| crystal | space group | functional | result |
|---|---|---|---|
| ordered Ga0.75Al0.25As0.25Sb0.5P0.25 | Pm | PET-MAD-S 1.6 (machine-learned potential) | shear modulus (Hill average) 37.00 GPa; Young's modulus (Hill average) 92.01 GPa; highest zone-centre vibration of the computed cell 396.6 cm⁻¹; energy of mixing from Ga3AlAsSb3 and Ga3AlAsP3 in the Pmm2 structure 21.04 meV/atom; Poisson's ratio (Hill average) 0.243; Vickers hardness (empirical estimate) 5.587 GPa |
| ZrAgSn | P6_3mc | MACE-MPA-0 (machine-learned potential) | shear modulus (Hill average) 45.76 GPa; Young's modulus (Hill average) 116.7 GPa; elastic constant C11 165.6 GPa; elastic constant C12 75.62 GPa; elastic constant C13 63.27 GPa; elastic constant C33 89.70 GPa |
| CsSrInCl6 | P312 | PET-MAD-S 1.6 (machine-learned potential) | shear modulus (Hill average) 4.87 GPa; Young's modulus (Hill average) 13.13 GPa; elastic constant C11 25.58 GPa; elastic constant C12 16.34 GPa; elastic constant C13 10.05 GPa; elastic constant C33 14.45 GPa |
| CdInSbSe | R3m | r²SCAN | shear modulus (Hill average) 19.36 GPa; Young's modulus (Hill average) 50.93 GPa; elastic constant C11 76.84 GPa; elastic constant C12 32.35 GPa; elastic constant C13 28.50 GPa; elastic constant C33 81.45 GPa |
| RbMgCuSe2 | Cmme | MACE-MPA-0 (machine-learned potential) | shear modulus (Hill average) 6.81 GPa; Young's modulus (Hill average) 17.98 GPa; Poisson's ratio (Hill average) 0.319; longitudinal speed of sound in a polycrystal 2.583 km/s; transverse speed of sound in a polycrystal 1.332 km/s; elastic Debye temperature 145.1 K |
| Hg6S3Se2Te | P-4m2 | Stillinger-Weber (force field) | shear modulus (Hill average) 19.18 GPa; Young's modulus (Hill average) 51.67 GPa; elastic constant C11 80.68 GPa; elastic constant C12 38.87 GPa; elastic constant C13 47.78 GPa; elastic constant C33 77.16 GPa |
| Sc3S4 | C2/m | SevenNet-l3i5 (machine-learned potential) | shear modulus (Hill average) 35.03 GPa; Young's modulus (Hill average) 87.42 GPa; Poisson's ratio (Hill average) 0.248; longitudinal speed of sound in a polycrystal 5.855 km/s; transverse speed of sound in a polycrystal 3.390 km/s; elastic Debye temperature 409.5 K |
| Sc3Ru2Cd | P4/mmm | SG4 | shear modulus (Hill average) 49.42 GPa; Young's modulus (Hill average) 129.0 GPa; elastic constant C11 206.1 GPa; elastic constant C12 80.83 GPa; elastic constant C13 76.55 GPa; elastic constant C33 134.8 GPa |